transition-state theory on rev-vdW-DF2//r²SCAN+rVV10 (no better than guessing on published processes) gives the initial uptake of MoOCl4 after the inhibitor acetic acid (100 Pa; a layer with a one-molecule gap in each cell wherever it stays) on pristine TiN(100) against an amorphous Al2O3 surface carrying 7.2 OH groups per nm² (precursor at 10 Pa) (remark: this method missed its lab check on sticking probabilities; first steps on ideal surfaces, not a film's selectivity; one patch of a glass that a learned potential made; the slab has a lower form; this approach missed its lab check on selectivity; uptake on TiN(100) is rough) a decimal log of the ratio of uptake rates on TiN(100) and on Al2O3 at 250 °C of 13.3.